Simulation summary

Cu₂O(100) representing native copper oxide (bridging OH density 5.6 nm⁻²) versus methyl-functionalized a-SiO₂ representing SiOCH (Si-CH₃ density 2.8 nm⁻², OH density 1.4 nm⁻²), initial uptake of bis(ethylcyclopentadienyl)ruthenium after the inhibitor (dimethylamino)trimethylsilane (100 Pa; a layer with a one-molecule gap in each cell wherever it stays, which leaves SiOCH with none), partial pressure of the precursor: 10 Pa / transition-state theory on optB88-vdW//r²SCAN+rVV10 (no better than guessing on published processes) (remark: r2SCAN+rVV10 missed its lab check on sticking probabilities; first steps on ideal surfaces, not a film's selectivity; one patch of a glass that a learned potential made; the slab may have a lower form; this approach missed its lab check on selectivity; uptake on SiOCH may be too high; uptake on oxidised Cu is rough) / lg of the uptake rate on surface-oxidised Cu relative to that on SiOCH, at 250 °C: 2.6 / lg of the uptake rate on surface-oxidised Cu relative to that on SiOCH, at 350 °C: 1.3